First-principles data

compound & system & method & remark & result \\
\hline
isolated slab with 6 metal-atom layers built from bulk Fm-3m ZrO$_2$ in the (100) orientation & with 2 H2O taken up on each face per 26 Å² cell & r²SCAN+rVV10 & not checked against measurements; the film left that phase as it relaxed, and what it became depends on the search; sensitive to the arrangement of H & effective coordination number in cation layer 1 (counted from the face with the higher vacuum level) 7.9; effective coordination number in cation layer 2 (counted from the face with the higher vacuum level) 6.6; effective coordination number in cation layer 3 (counted from the face with the higher vacuum level) 7.2; effective coordination number in cation layer 4 (counted from the face with the higher vacuum level) 7.3; effective coordination number in cation layer 5 (counted from the face with the higher vacuum level) 6.5; effective coordination number in cation layer 6 (counted from the face with the higher vacuum level) 7.9 \\
bixbyite In$_2$O$_3$ & N–vacancy complex (N$_{O}$–v$_{In}$), on the In site with 6 O neighbours at a mean 2.19 Å, net spin 0 μB at charge +2 and 1 μB at charge +1 & r²SCAN + one-dimensional multiphonon theory with HSE06 coupling & it has rearranged away from the named sites; one charge is never the lowest (negative U); from an extrapolated curve; other routes probably dominate; such values missed their lab check badly, and real capture can be far faster & direct multiphonon capture cross-section at 300 K (electron capture at charge +2) 1.3e-18 cm² \\